Calculated properties

With B3LYP-D4/C-PCM, we obtain for the first transition state in the aqueous oxidation of the Si-H bond of Si(SiH3)(OH)2-H (a cluster model of silicon) by HO2⁻ (3 further explicit waters, etchant at 1 mol/L, multistep oxidation; at this point: Si-O forms) a Si-H distance (bond to the leaving group) of 1.508 Å, a magnitude of the imaginary frequency of 88 cm-1, a Si-O distance (forming bond) of 2.247 Å and an angle between the forming bond and the bond to the leaving group of 177 degrees.
Calculations on Zr6CuBi2 (space group No. 189) (r2SCAN-relaxed structure) with r2SCAN + Boltzmann transport with a constant mean free path (remark: this method missed its lab check; so anisotropic that a polycrystal's value can lie far from the mean) yield an apparent carrier density from the size of the mean Hall coefficient at 295 K of 0.596 ×10²² cm⁻³ and a Hall mobility at 295 K per nm of mean free path of 5.38 cm²/(V s).
With HSE06-D3(BJ)//r2SCAN+rVV10, we obtain for the reaction Ru(tmm)(CO)3 → Ru(tmm)(CO)2* + CO (Ru(tmm)(CO)3 = tricarbonyl(trimethylenemethane)ruthenium) on amorphous Si3N4 film surface with NH2 and NH site densities of 4.3 and 4.3 nm⁻², respectively (cell footprint 1.16 nm²) (remark: r2SCAN+rVV10 missed its lab check on barriers; its edge-sharing tetrahedra may be unusually reactive; one patch of a glass that a learned potential made; the slab has a lower form) an activation barrier (from the adsorbed state) of 1.60 eV and a transition-state energy (relative to the separated reactants) of 0.84 eV.
Calculations on F in place of O at the 180° domain wall on (010) in polar orthorhombic (Pca21) HfO2 (with the tetragonal pattern kept and the polar layers in register, charge +1, defect at (0.25, 0.75, 0.25) of the non-polar parent's cell, 3-fold O site, one defect per 53 Å² of wall, wall moving with oxygen staying in its cation tetrahedron) with r2SCAN+rVV10 (remark: not checked against measurements) yield a barrier for the same area of wall without the defect of 0.264 eV.
Calculations on the reaction Ta(N(CH3)2)* → Ta(CH3NCH2)* + H* on Al-terminated Al3Ta(110) with rev-vdW-DF2 (remark: this method puts whole depositions too far uphill) yield a reaction energy (each species adsorbed separately) of 0.23 eV.
Calculations on the reaction O-SiMe3* + AlMe2(OiPr) → O-AlMe(OiPr)* + SiMe4 (inhibitor's displacement; following O-H* + SiMe3(NMe2) → O-SiMe3* + HNMe2; the grafted Si is bonded to one O of the surface) on low-cristobalite SiO2(101) with 4.9 single silanol groups per square nanometre (cell cross-section 1.63 nm² parallel to the surface) with r2SCAN+rVV10 (remark: not checked against measurements) yield an adsorption energy before reaction (negative if bound) of -1.62 eV, a reaction energy (from the separated reactants to the separated products) of -1.31 eV, a reaction energy (from the separated reactants to the separated products, at the best site found) of -1.60 eV, a reaction energy (from the separated reactants to the adsorbed products, before desorption) of -1.78 eV and a desorption energy of the gaseous product of 0.46 eV.
Calculations on a free-standing wurtzite (P6_3mc) AlN(11-20) slab with 10 cation layers (adsorbate-free) with one-shot HSE06 on r2SCAN+rVV10 orbitals and geometries (remark: not checked against measurements; the k-mesh can miss a band edge) yield an electron affinity (from the bulk band edge, mean of both faces) of 1.19 eV.
Calculations on Pt on Si's site in 4H-SiC (space group P63mc) (on the hexagonal site of Si, net spin 2 μB at charge 0 and 3 μB at charge -1) with DD-r2SCAN (remark: the spin is unsure; such values missed their lab check) yield an emission width at 0 K (electron capture at charge 0) of 0.37 eV and an emission width at 0 K (hole capture at charge -1) of 0.34 eV.